Calculated properties

formula  symmetry  system  theory  remark  surface energy γ [J m⁻²]
L10 silver antimony telluride  -  (211) surface  r²SCAN+rVV10  -  0.44
Zr2Co2Ga3Al7  Pma2  (012) surface, spin-paired calculation  r2SCAN  -  1.45
Zr4SnB2N2  P3m1  (10-12) surface  r2SCAN  -  2.10
Sr8Ti7SiO24  R-3  (10-14) surface  r2SCAN  may be polar  1.41
LuSc2WRu4  P4/mmm  (211) surface  r2SCAN  -  2.45
MnP-type palladium monogermanide  -  (101) surface  r2SCAN  -  1.20
thallium(I) tungstate  Fddd  (010) surface  r²SCAN+rVV10  -  0.18
kotulskite (PdTe)  P63/mmc  (10-11) surface  r2SCAN  -  0.41
y-YDS  -  (101) surface  r2SCAN  -  1.10
Cu2Si2As2SeS  Pm  (100) surface  r2SCAN  -  0.35
Ba4HfO6  R-3c  (12-32) surface  r2SCAN  -  0.76
NiPt6Al2  Fmmm  (133) surface  r2SCAN  -  1.72
CaSnSe2  P4/mmm  (111) surface  r²SCAN+rVV10  -  0.56
RhBi4  Im-3m  (100) surface  r2SCAN  perhaps lowered by a distortion  0.10
HfPt5Be  P4/mmm  (112) surface  r2SCAN  -  2.07
ZrNiSi2  P4/nmm  (001) surface  r2SCAN  -  1.69